Calculated properties

## tetragonal P4mm PbTiO3 (001) grown on a SrO-terminated SrRuO3(001) bottom electrode and capped with a Pd(001) top electrode, in short circuit, 17 cation planes thick, ending in TiO2, cubic perovskite SrRuO3 and fcc Pd strained to fit the film, abrupt single-domain model, polarized toward the top interface
LDA on r²SCAN+rVV10 geometries results
remark: not checked against measurements; sensitive to spin; a band edge is near the Fermi level in r2SCAN+rVV10, so carriers may spill into the film
out-of-plane E-field in the film (negative if depolarizing): -3.6 MV/cm